A sheet of Hg2GeO4 in Fddd (2 layers) was studied in MACE-MPA-0+D3(BJ) (machine-learned potential), where its cleavage energy equals 0.70 J/m².